Calculated properties

Task: estimate the DFT (LDA) result for YVO4 (space group Cmcm).
Answer: energy relative to the I41/amd structure 115.1 meV/atom

Task: estimate the vdW-DF2 result for LaVO4 (space group I41/a) (starting from the C2/c structure).
Answer: energy relative to the I41/amd structure 15.91 meV/atom

Task: estimate the DFT-HSE06 result for LuVO4 (space group P2/c) (remark: doubtful: it includes the strain energy of another functional's geometry).
Answer: energy relative to the I41/amd structure 124.5 meV/atom

Task: estimate the TPSS result for SrSi2 (space group P-3m1) (remark: doubtful: it includes the strain energy of another functional's geometry).
Answer: energy relative to the I41/amd structure 3.10 meV/atom